First-principles data

Sc3Se2S2 in C2/m by PBEsol -> ω_log 21.4 meV, product λ⟨ω²⟩ of EPC constant and mean square phonon frequency 172 meV²
NaHg7 in #225 by PBEsol -> ω_log 3.0 meV, intrinsic London penetration depth 56 nm, coherence length ξ of the defect-free superconductor 174 nm, Fermi-surface variation of the superconducting energy gap Δ 34 %, product λ⟨ω²⟩ of EPC constant and mean square phonon frequency 23 meV²
In4PS3 in #139 by PBEsol -> ω_log 16.9 meV, intrinsic London penetration depth 41 nm, coherence length ξ of the defect-free superconductor 173 nm, Fermi-surface variation of the superconducting energy gap Δ 39 %, product λ⟨ω²⟩ of EPC constant and mean square phonon frequency 249 meV²
Y3Ir3Zn in #63 by PBEsol -> ω_log 11.3 meV, intrinsic London penetration depth 84 nm, coherence length ξ of the defect-free superconductor 729 nm, product λ⟨ω²⟩ of EPC constant and mean square phonon frequency 77 meV²
BaYZn2Ge2 in P-3m1, spin-orbit: if heavy by r2SCAN -> ω_log 10.7 meV, r2SCAN London penetration depth λL in the clean limit, including any SOC correction 79 nm, clean-limit coherence length (r2SCAN, with any SOC correction) 156 nm, relative spread of the superconducting gap over the Fermi surface (r2SCAN, with any SOC correction) 53 %, r2SCAN λ⟨ω²⟩ with spin-orbit correction where applied 94 meV²
Ti2GaGe3 in Amm2 by PBEsol -> ω_log 21.0 meV, product λ⟨ω²⟩ of EPC constant and mean square phonon frequency 121 meV²
Sc2Ti2N3 in C2/m by PBEsol -> ω_log 41.6 meV, product λ⟨ω²⟩ of EPC constant and mean square phonon frequency 693 meV²
Zr2Si in I4/mcm by PBEsol -> ω_log 21.1 meV, product λ⟨ω²⟩ of EPC constant and mean square phonon frequency 122 meV²
Er3Ni2Ga4 in #12 by PBEsol -> ω_log 11.4 meV, intrinsic London penetration depth 82 nm, coherence length ξ of the defect-free superconductor 117 nm, Fermi-surface variation of the superconducting energy gap Δ 26 %, product λ⟨ω²⟩ of EPC constant and mean square phonon frequency 120 meV²
B1 holmium monosulfide by PBEsol -> ω_log 12.6 meV, intrinsic London penetration depth 35 nm, coherence length ξ of the defect-free superconductor 372 nm, Fermi-surface variation of the superconducting energy gap Δ 58 %, product λ⟨ω²⟩ of EPC constant and mean square phonon frequency 195 meV²
Zr8C3N4 in #166 by r2SCAN -> ω_log 36.5 meV, λ⟨ω²⟩ (r2SCAN) 622 meV²
Ti4CN3 in #166 by PBEsol -> ω_log 39.2 meV, intrinsic London penetration depth 38 nm, coherence length ξ of the defect-free superconductor 140 nm, Fermi-surface variation of the superconducting energy gap Δ 47 %, product λ⟨ω²⟩ of EPC constant and mean square phonon frequency 1189 meV²
Nb4SiC3 in #194 by PBEsol -> ω_log 25.9 meV, intrinsic London penetration depth 59 nm, coherence length ξ of the defect-free superconductor 52 nm, Fermi-surface variation of the superconducting energy gap Δ 24 %, product λ⟨ω²⟩ of EPC constant and mean square phonon frequency 1011 meV²
Sc4TiN5 in #139 by PBEsol -> ω_log 37.9 meV, intrinsic London penetration depth 61 nm, coherence length ξ of the defect-free superconductor 2628 nm, Fermi-surface variation of the superconducting energy gap Δ 354 %, product λ⟨ω²⟩ of EPC constant and mean square phonon frequency 735 meV²
TiNb5C5 in #8 by PBEsol -> ω_log 35.8 meV, product λ⟨ω²⟩ of EPC constant and mean square phonon frequency 741 meV²
Ba3Pt4In4 in #71 by PBEsol -> ω_log 8.4 meV, product λ⟨ω²⟩ of EPC constant and mean square phonon frequency 36 meV²
MgTi3N4 in #166, spin-orbit: if heavy by r2SCAN -> ω_log 28.8 meV, r2SCAN London penetration depth λL in the clean limit, including any SOC correction 69 nm, clean-limit coherence length (r2SCAN, with any SOC correction) 45 nm, relative spread of the superconducting gap over the Fermi surface (r2SCAN, with any SOC correction) 55 %, r2SCAN λ⟨ω²⟩ with spin-orbit correction where applied 1041 meV²
MnP-type PdGe in Pnma by PBEsol -> ω_log 13.0 meV, product λ⟨ω²⟩ of EPC constant and mean square phonon frequency 72 meV²
MAX-phase V2GaN by PBEsol -> ω_log 33.6 meV, intrinsic London penetration depth 55 nm, coherence length ξ of the defect-free superconductor 144 nm, Fermi-surface variation of the superconducting energy gap Δ 81 %, product λ⟨ω²⟩ of EPC constant and mean square phonon frequency 948 meV²
Mo3B2 in #127 by PBEsol -> ω_log 26.6 meV, intrinsic London penetration depth 44 nm, coherence length ξ of the defect-free superconductor 91 nm, Fermi-surface variation of the superconducting energy gap Δ 26 %, product λ⟨ω²⟩ of EPC constant and mean square phonon frequency 683 meV²
Ti4WC5 in #87 by r2SCAN -> ω_log 31.4 meV, clean-limit London penetration depth (r2SCAN) 51 nm, coherence length ξ of the defect-free superconductor calculated with the r2SCAN functional 180 nm, Fermi-surface variation of the superconducting energy gap Δ calculated with r2SCAN 45 %, λ⟨ω²⟩ (r2SCAN) 1216 meV²
ordered TiGa1.5Al0.5 in #119, spin-orbit: if heavy by r2SCAN -> ω_log 22.8 meV, r2SCAN λ⟨ω²⟩ with spin-orbit correction where applied 123 meV²
HfNb2C3 in #164 by PBEsol -> ω_log 31.9 meV, intrinsic London penetration depth 45 nm, coherence length ξ of the defect-free superconductor 134 nm, Fermi-surface variation of the superconducting energy gap Δ 16 %, product λ⟨ω²⟩ of EPC constant and mean square phonon frequency 1166 meV²
TiNb3C4 in #65 by PBEsol -> ω_log 34.5 meV, intrinsic London penetration depth 39 nm, coherence length ξ of the defect-free superconductor 81 nm, Fermi-surface variation of the superconducting energy gap Δ 32 %, product λ⟨ω²⟩ of EPC constant and mean square phonon frequency 1358 meV²
β-SrSi2 in I41/amd by PBEsol -> ω_log 20.6 meV, intrinsic London penetration depth 64 nm, coherence length ξ of the defect-free superconductor 4001 nm, product λ⟨ω²⟩ of EPC constant and mean square phonon frequency 239 meV²
Mg2TiIn4 in #139 by PBEsol -> ω_log 11.1 meV, product λ⟨ω²⟩ of EPC constant and mean square phonon frequency 69 meV²
ScNbGaC in #186 by r2SCAN -> ω_log 18.6 meV, λ⟨ω²⟩ (r2SCAN) 329 meV²
InZr3N2 in #194 by PBEsol -> ω_log 27.3 meV, intrinsic London penetration depth 99 nm, coherence length ξ of the defect-free superconductor 37 nm, Fermi-surface variation of the superconducting energy gap Δ 62 %, product λ⟨ω²⟩ of EPC constant and mean square phonon frequency 908 meV²
RhSi2 in #225 by PBEsol -> ω_log 13.3 meV, intrinsic London penetration depth 40 nm, coherence length ξ of the defect-free superconductor 157 nm, Fermi-surface variation of the superconducting energy gap Δ 26 %, product λ⟨ω²⟩ of EPC constant and mean square phonon frequency 357 meV²
Tc2Si in #62, spin-orbit: if heavy by r2SCAN -> ω_log 15.4 meV, r2SCAN London penetration depth λL in the clean limit, including any SOC correction 78 nm, clean-limit coherence length (r2SCAN, with any SOC correction) 29 nm, relative spread of the superconducting gap over the Fermi surface (r2SCAN, with any SOC correction) 28 %, r2SCAN λ⟨ω²⟩ with spin-orbit correction where applied 339 meV²
ordered ScSe0.75S0.25 in #65 by PBEsol -> ω_log 16.8 meV, intrinsic London penetration depth 63 nm, coherence length ξ of the defect-free superconductor 457 nm, Fermi-surface variation of the superconducting energy gap Δ 77 %, product λ⟨ω²⟩ of EPC constant and mean square phonon frequency 190 meV²
EuGe2-type barium disilicide by PBEsol -> ω_log 19.9 meV, intrinsic London penetration depth 58 nm, coherence length ξ of the defect-free superconductor 1798 nm, product λ⟨ω²⟩ of EPC constant and mean square phonon frequency 263 meV²